First-principles data

Task: estimate the ωB97M-V//r2SCAN+rVV10 result for the reaction O-H* + Hf(NEtMe)4 → O-Hf(NEtMe)3* + HNEtMe (Hf(NEtMe)4 = tetrakis(ethylmethylamido)hafnium) on dried a-SiO₂ substrate with strained Si exposed at the surface and free OH at 1.4 groups/nm² (cell footprint 1.45 nm²) (remark: not checked against measurements; one patch of a glass that a learned potential made; the path is probably at a poor site; the slab has a lower form).
Answer: energy change of reaction from isolated reactants to adsorbed products -2.45 eV, reaction energy from the separated reactants to the separated products -1.80 eV and energy of desorption of the volatile product 0.66 eV

Task: estimate the ωB97M-V/SMD//B3LYP-D4 with no outer waters result for the aqueous-phase ligand exchange between [Zr(OH)₄(H₂O)₂] and NH₃ yielding [Zr(NH₃)(OH)₄(H₂O)] + H₂O (remark: not checked against measurements, and ωB97M-V/SMD's mean absolute error on binding constants is 8.1 log units).
Answer: log K at 25 °C 2.4 and standard Gibbs free energy of reaction at 25 °C -13.5 kJ mol⁻¹

Task: estimate the optB88-vdW//r2SCAN+rVV10 result for the reaction Hf(NMe2)4 → HfC8H24N4(H)* (in which the surface's O-H bond parts, with what it took from the surface in brackets; Hf(NMe2)4 = tetrakis(dimethylamido)hafnium) at a full inhibitor layer of 1,2,4-triazole (bound by triazole + OH* → C2H2N3* + H2O; 4.2 per nm²), less one molecule per cell, on non-crystalline HfO₂ with 6.7 surface OH groups per square nanometer (cell footprint 1.19 nm²) (remark: not checked against measurements; one patch of a glass that a learned potential made; other bonds change too).
Answer: energy change of reaction from isolated reactants to adsorbed products -2.25 eV

Q: What does LAK on r2SCAN geometries give for an In atom (neighbours O at 2.09, 2.13, 2.15, 2.19, 2.24 and 2.47 Å; nearest metal In at 3.27 Å; 5.08 Å from the defect) at an O vacancy (charge +1; the missing O was bonded to 4 In; nearest metals In at 2.0 Å, In at 2.3 Å, In at 2.4 Å, In at 2.8 Å and In at 4.0 Å) in In₂O₃ (amorphous) (remark: not checked against measurements; a learned potential made the glass; it may ionize in a larger cell; the isotropic part lacks core polarization; this form is never the stable one in HSE06)?
A: The isotropic hyperfine interaction with the indium-115 nucleus is 94.0 MHz, the smallest-magnitude principal value of the ¹¹⁵In hyperfine tensor is 88.0 MHz, the principal value of A(¹¹⁵In) with the second-largest magnitude is 89.0 MHz and the A_max(¹¹⁵In) (hyperfine principal value of largest magnitude) is 103 MHz.

Q: What does PBE0-D3(BJ)/SMD//B3LYP-D4 with no outer waters give for [Fe(NH₃)₂(H₂O)₄]³⁺(aq) + NH₃(aq) ⇌ [Fe(NH₃)₃(H₂O)₃]³⁺(aq) + H₂O (remark: the same calculation in ωB97M-V/SMD missed its lab check; the method's mean absolute error on like measurements is 8.8 log units)?
A: The decadic logarithm of the complexation constant at 25 °C is 6.9.

Task: estimate the DD-PBE0 on HSE06 geometries result for a vacant Ga site (Va_Ga) in β-gallium sesquioxide (space group C2/m) (charge -2, spin 1/2, on the Ga site with 4 O at a mean 1.84 Å, about Cs symmetry, nucleus: Ga with 4 O at 1.82 to 1.87 Å, 3.26 Å from the atom with the most spin, mean of 2 alike) (remark: the state is in doubt).
Answer: ⁶⁹Ga quadrupolar coupling constant CQ 15.1 MHz and Voronoi atomic spin population ρ -0.001 electrons

Q: What does r2SCAN+rVV10 give for bis(ethylbenzene)molybdenum adsorbed on a full inhibitor layer of aniline (bound by aniline → C6H6N* + ½ H2; 2.6 per nm²) on clean molybdenum (110) surface (cell footprint 1.54 nm²)?
A: The shortest intermolecular H···H contact (molecule to inhibitor) is 2.14 angstrom, the elevation of the precursor's Mo above the highest non-hydrogen atom of the undisturbed layer is 4.4 angstrom and the net Bader charge of the adsorbed molecule is 0.05 e.

Q: What does PBE0-D3(BJ)//ωB97X-D3(BJ) give for the reaction SiOCl(OH)(g) + e⁻ → SiCl(OH)⁻(g) + O(g) (remark: not checked against measurements)?
A: The thermochemical threshold Eth(0 K) is 4.87 eV.

Q: What does rev-vdW-DF2 give for the surface reaction AlO(ads) → Al(ads) + O(ads) on Ru(0001)?
A: The dTS(Al-O), breaking bond is 2.34 angstrom, the ν_imag of the transition state (magnitude, slab frozen) is 157 1/cm, the q_Bader(ads) at the TS is 0.08 e and the ZPVE correction to the forward barrier height is -0.01 eV.

Task: estimate the r2SCAN with semicore states result for an O atom (bonded to 4 In and 1 Zn at 2.09 to 2.51 Å) in a-InZnO (In:Zn = 2:1) (quenched structure 1, no defects) (remark: such values missed their lab check; a learned potential made the glass).
Answer: ¹⁷O QCC (C_Q) 1.62 MHz

Task: estimate the r2SCAN+rVV10 result for Ag_3 on clean AlN(101̄0) (most stable structure located, not reacted with the substrate) (remark: this method missed its lab check).
Answer: per-atom dissociation energy of the supported cluster into isolated adatoms 0.59 eV, E_detach (one atom to an isolated adatom) 0.58 eV, E_f/atom, referenced to the bulk metal 0.91 eV and average binding energy per atom of the supported cluster, free-atom reference (positive = bound) 2.27 eV

Q: What does r2SCAN+rVV10 give for one Na atom on free-standing graphene with a 555-777 divacancy (at its adsorption site)?
A: The Na Bader charge is 0.91 e, the local magnetic moment on the Na atom from Hirshfeld partitioning is 0.00 μB, the total magnetization is 0 μB and the shortest Na-C distance is 2.58 angstrom.